Simulation summary

| compound | symmetry | method | density [g/cc] | formation energy with respect to competing phases [meV per atom] | cohesive energy Ec [eV/atom] | density of states at the Fermi level [per eV per atom] |
|---|---|---|---|---|---|---|
| Cr1 Ni1 Si2 | C2/m | r2SCAN | 5.51 | 95 | 4.65 | 0.41 |